Calculated properties

Task: estimate the r2SCAN molecular dynamics result for one impact of a neutral 25 eV Ar atom on (2×1)-reconstructed germanium (100) surface with one chlorine atom bonded to each dimer atom (incident at 0° to the surface normal, trajectory 0.71 Å and 1.29 Å from two Ge atoms at 2.6 Å and 4.0 Å below the top respectively, 0 K slab, depth zero at the host's highest atom and increasing inward) (remark: one trajectory, not a mean).
Answer: distance from the projectile to its nearest atom (at 37.6 fs) 2.87 Å, distance from the projectile to its nearest atom (at 43.7 fs) 2.64 Å, distance from the projectile to its nearest atom (at 61.6 fs) 1.58 Å, distance from the projectile to its nearest atom (at 120.4 fs) 3.38 Å, distance from the projectile to its nearest atom (at 174.4 fs) 3.25 Å and distance from the projectile to its nearest atom (at 228.4 fs) 3.81 Å

Task: estimate the PBEsol result for the band of the C-H stretch of CH bonded to two C and Ru (5 modes per cell) at the reacting site after the step RuCp2 → Ru(C5H5)* + C5H5* on bare Ta(110) (1.2 nm² cell) (remark: the product may have lower forms).
Answer: mean length of the stretching bonds 1.091 Å

Task: estimate the r2SCAN result for an O atom (bonded to 2 In, 1 Ga and 1 Zn; 3.23 Å from the defect) at interstitial H (charge +1; as a hydroxyl; nearest metals Ga at 2.6 Å, In at 2.7 Å, In at 2.7 Å, Ga at 3.0 Å and Zn at 3.4 Å) in InGaZnO4 in the amorphous phase (remark: such values missed their lab check; a learned potential made the glass; includes a lasting rearrangement of the glass).
Answer: quadrupole coupling C_Q of ¹⁷O -2.72 MHz and field-gradient asymmetry η 0.80

Q: What does RPBE give for PtAl2 [Fm-3m] (fluorite-type structure, in tension along [210], other stresses relaxed)?
A: The true tensile stress (at 1% tensile strain) is 1.00 GPa, the true tensile stress (at 2.5% tensile strain) is 2.46 GPa, the true tensile stress (at 5% tensile strain) is 4.97 GPa and the true tensile stress (at 7.5% tensile strain) is 7.29 GPa.

Q: What does LDA give for polar o-HfO2 (Pca21) with 12.5% La on the cation sublattice, 3.12% compensating vacancies on the O sublattice and sequential dopant filling of neighboring cation planes normal to the a axis (polar–spacer layer exchange pathway, uniform ferroelectric switching in a Hf28La4O62 supercell at zero stress) (remark: not checked against measurements)?
A: The switching barrier is 78.8 meV per formula unit, the energy of the reversed state relative to the start, with the dopants left in place is 52.5 meV per formula unit and the spontaneous polarization (half the charge switched along c) is 45.0 μC/cm².

Q: What does r2SCAN+rVV10 give for a surface O atom (bonded to H and 2 Hf, and to Hf of the adsorbate; level with the adsorbate-free surface's top heavy atom) beside the adsorbed product of the step O-Hf(C5H5)(NMe2)2* + H2O → O-Hf(C5H5)(NMe2)(OH)* + HNMe2 (earlier: HfCp(NMe2)3 binds at O-H and loses NMe2 as HNMe2) on hydroxylated monoclinic HfO2(001), with 7.6 bridging OH per nm² (coverage 0.95 per nm²) (remark: the product may have lower forms)?
A: The bond length O-H is 0.96 Å, the shortest bond length O-Hf is 2.18 Å, the longest bond length O-Hf is 2.26 Å and the bond length O-Hf (to the adsorbate) is 2.17 Å.

Task: estimate the RPBE//rev-vdW-DF2 result for CH3CH2I on Rh(111) in the presence of preadsorbed acac (1.9 ligands/nm²) (1.57 nm² cell, acac: acetylacetonate) (remark: the same calculation in rev-vdW-DF2 missed its lab check on clean surfaces).
Answer: adsorption energy (negative if bound) 0.22 eV

Q: What does RPBE at r2SCAN's lattice give for In on Ga's site next to Si on Ga's site in β-Ga2O3 [C2/m] (charge +1, at a 6-fold site of Ga and a 4-fold site of Ga, C1 symmetry, local vibrational mode: the highest of 4, mainly a stretch of O-Si) (remark: its lab check passed, but had no case like this)?
A: The harmonic wavenumber is 896 cm-1.

Task: estimate the rev-vdW-DF2 result for the dissociation of adsorbed CH3C(O)2CHC(CH3)O into adsorbed CH3C(O)2CHC(CH2)O and H on Ir(100) (remark: this method missed its lab check).
Answer: activation barrier from the adsorbed reactant 0.39 eV

Task: estimate the HISS result for O-vacancy defect near the interface between Si4O5N2 and Si(001) (4.7 Å from interface 1 in a-Si4O5N2, coordinated by 2 Si) (remark: one site in one model; one charge is only metastable; the defect moves or rebonds away from this site; its rebonding leaves an atom further out short of a bond; not converged with the cell's size; the same calculation in HSE06 missed its lab check).
Answer: transition level above valence band of Si (+2/+1) -0.20 eV

Q: What does HSE06 give for a silicon vacancy near the interface of HfO2/SiO2 on the (110) surface of Si (0.8 Å into the Si from interface 1, the upper (110) face of Si against SiO2, at a site bonded to 1 O + 3 Si) (remark: one site in one model)?
A: The net spin moment (charge state +2) is 0.00 μB and the shortest distance across the vacancy, O-Si (charge state +2) is 1.65 Å.

Task: estimate the r2SCAN+rVV10//rev-vdW-DF2 result for AlH(CH3)2* dissociation to AlH(CH3)* + CH3* on the Al termination of θ-CuAl2(001) at a precoverage of 9.6 Cl atoms nm⁻² (in-plane cell area 1.46 nm²) (remark: the same calculation in rev-vdW-DF2 missed its lab check on clean surfaces' barriers; the surface itself rearranges; the layer rearranges into a higher form than its reference, and a lower one may exist; the layer has a lower arrangement that the search missed; the barrier may be too high, as the path starts above the reactants' lowest state; may include a further rebuilding of the surface).
Answer: activation barrier from the adsorbed reactant 1.28 eV

Task: estimate the r2SCAN result for vacancy-mediated migration of Bi in gold [Fm-3m, #225] (occupying the Au lattice site, associated with a missing Au atom) (remark: not checked against measurements).
Answer: migration barrier (in all three dimensions) 0.47 eV, top of the highest hop in which the guest moves (above the lowest guest-vacancy pair) 0.38 eV and solute-vacancy binding energy (positive if they attract) 0.23 eV

Q: What does optB88-vdW//rev-vdW-DF2 give for H2 on Al-terminated RuAl(100) with 7.4 preadsorbed CH3 per nm² (in-plane cell area 1.07 nm²) (remark: the same calculation in rev-vdW-DF2 missed its lab check on clean surfaces; a stray imaginary mode, so a lower structure may lie near)?
A: The adsorption energy (negative if bound) is -0.07 eV and the change in adsorption energy from the clean surface (positive if weaker) is -0.01 eV.

Task: estimate the HSE06 on r2SCAN geometries result for an O atom (bonded to 1 In and 2 Ga at 1.82 to 2.14 Å) in amorphous ternary oxide containing indium and gallium in a mole ratio of 1 to 5 (quenched sample no. 8, free of defects) (remark: such values missed their lab check; a learned potential made the glass).
Answer: quadrupole coupling C_Q of ¹⁷O 5.57 MHz

Task: estimate the HSE06 on r2SCAN+rVV10 geometries result for Ga-doped antipolar orthorhombic Pbca Hf0.5Zr0.5O2 with 12.5% Ga on the cation sites and 3.12% charge-compensating O vacancies on the O sites (on a (001) polar-phase template at -2% epitaxial strain, in its own energetically favored orientation, one Hf14Zr14Ga4O62 quasirandom configuration) (remark: not checked against measurements).
Answer: energy relative to the polar Pca21 film 2.9 meV per formula unit

Task: estimate the rev-vdW-DF2 result for the reaction HCHO* → HCO* + H* on Mo(110) precovered with 3.6 PF3 per nm² (1.12 nm² cell) (remark: this method missed its lab check on clean surfaces' barriers; any barrier to entering the layer is left out).
Answer: energy of the transition state relative to the gas-phase reactant -2.05 eV

Task: estimate the r2SCAN+rVV10 result for the reaction B(CH3)3(g) → B(CH3)2* + CH3* (dissociative adsorption) at the two atoms of one dimer (bare C and bare C) on otherwise H-covered diamond(001)-2×1 (1.01 nm² cell).
Answer: Bader charge of the reacting B atom at the transition state 1.84 e

Q: What does LDA on r2SCAN+rVV10 geometries give for a shorted capacitor of polar (Pca21) Hf0.5Zr0.5O2 (001) between N-ended TiN(111) electrodes (8 cation planes thick, ordered alloy, rock-salt TiN strained to fit the film, abrupt single-domain model, polarization counted from cubic fluorite, with 1 O removed for each outermost cation at its top interface) (remark: not checked against measurements; an electrode reconstructed; such voltages were far off in lab checks, mostly with the wrong sign)?
A: The built-in voltage (top electron barrier minus bottom, at zero displacement field) is -1.19 V.

Q: What does HSE06 + transition-state theory with r2SCAN prefactors give for H interstitial in amorphous In-Ga-Zn-O (In:Ga:Zn = 1:3:6) (realization no. 1 of the 154-atom cell) (remark: a learned potential made the glass; the activation energy is too high, to judge by measurements)?
A: The log10 of the defect's diffusivity in cm²/s (charge +1, at 100 °C) is -16.6, the log10 of the defect's diffusivity in cm²/s (charge +1, at 200 °C) is -13.4, the log10 of the defect's diffusivity in cm²/s (charge +1, at 300 °C) is -11.4 and the log10 of the defect's diffusivity in cm²/s (charge +1, at 400 °C) is -9.9.

Q: What does HSE06+D3(BJ) give for an O vacancy near the interface of amorphous HfO2 on monolayer MoS2 (6.1 Å into the amorphous HfO2 from interface 2, at a site bonded to 3 Hf, Fermi level at the VBM of monolayer MoS2, against O2 molecules) (remark: one site in one model; not checked against measurements)?
A: The formation energy (charge +1) is 3.35 eV and the formation energy (charge 0) is 6.42 eV.

Q: What does r2SCAN+rVV10//rev-vdW-DF2 give for the reaction Ir(CO)2* → Ir(CO)* + CO* on Si-terminated IrSi(011) (axes b < a < c) precovered with 15.3 Si per nm² (in-plane cell area 1.57 nm²) (remark: this method puts whole depositions too far uphill; the surface itself rearranges; the layer rearranges into a lower form than its reference; an adsorbed state may be short-lived; the layer is metastable)?
A: The reaction energy (each species adsorbed separately) is 0.18 eV.

Q: What does r2SCAN+rVV10 give for the ligand transfer O* + COCl2 → O-COCl* + Cl*, which hands Cl to a top Si atom (originally bonded to 4 O) on amorphous SiO2 containing 1.4 free OH per nm² (surface area of 1.45 nm² per cell) (remark: one patch of a glass that a learned potential made; the site is in a strained three-membered ring; the surface is metastable, as it has a lower form)?
A: The length of the new Cl-Si bond in the product is 2.04 Å and the length of the new C-O bond in the product is 1.33 Å.

Task: estimate the r2SCAN result for an In atom (bonded to 6 O at 2.12 to 2.37 Å) in amorphous In-Zn oxide (In:Zn = 2:1) (defect-free, quenched sample 4) (remark: such values missed their lab check, which had only other elements; a learned potential made the glass).
Answer: quadrupole coupling C_Q of ¹¹⁵In 229 MHz and field-gradient asymmetry η 0.49